{"compound": "N on O's site with added H near the interface of amorphous Al2O3 on ZnO(11-20)", "system": "2.3 Å into the ZnO from interface 1", "method": "DFT-HSE06", "remark": "one site in one model; the passivant doesn't stay bonded at the defect", "total spin moment in charge state +3 [Bohr magnetons]": 1, "maximum Hirshfeld spin moment on a single atom (N), charge state +3 [Bohr magnetons]": 0.64}
{"compound": "tetragonal Pt2YSi2", "space_group": "I4/mmm", "method": "RPBE", "remark": "the lattice has imaginary phonons at 295 K in one or more functionals", "lattice parameter along the a axis [Å]": 4.2289, "cell length c [Å]": 9.8996}
{"compound": "β-silicon nitride", "system": "P_Si-P_Si pair, net spin 1 μB at charge +1 and 0 μB at charge 0, in a metastable form at charge +1", "method": "HISS", "remark": "it has rearranged away from the named sites; one charge is never the lowest (negative U); such barriers missed their lab check, and real ones can be far lower", "electron capture barrier from Marcus theory (initial charge state +1) [eV]": 1.32, "Marcus activation energy for hole capture by the defect in charge state 0 [eV]": 0.10}
{"compound": "amorphous HfO2 with 6.7 OH per nm², then with OH replaced by Cl at 5.0 per nm²", "system": "recoil ejection of Cl from the surface, kick along the outward normal to the Cl atom, which has 3 Cl-Hf bonds to the surface and lies 2.01 Å below the highest atom, 1.19 nm² cell at 0 K, one trajectory after a recoil of 7.69 eV", "method": "r2SCAN molecular dynamics", "remark": "the fragment may still share charge with the slab where its flight was stopped; a learned potential made the glass", "instantaneous E_k of Cl in the surface-normal direction at 75.82 fs [eV]": 2.16, "instantaneous E_k of Cl in the surface-normal direction at 90.82 fs [eV]": 1.91, "instantaneous E_k of Cl in the surface-normal direction at 105.82 fs [eV]": 1.78}